* NbN [No. 225], stretched along [111] with all other stress components relaxed to a constant 4 GPa hydrostatic pressure, stress and strain in excess of their hydrostatic values: DFT (r2SCAN) (remark: in r2SCAN the structure is unstable, or nearly so, even before it's strained) strain enthalpy (at 30% tensile strain) 553.4 meV/atom, strain enthalpy (at 32.5% tensile strain) 661.4 meV/atom, strain enthalpy (at 35% tensile strain) 778.0 meV/atom, strain enthalpy (at 37.5% tensile strain) 902.5 meV/atom, strain enthalpy (at 40% tensile strain) 1033.8 meV/atom, strain enthalpy (at 42.5% tensile strain) 1170.6 meV/atom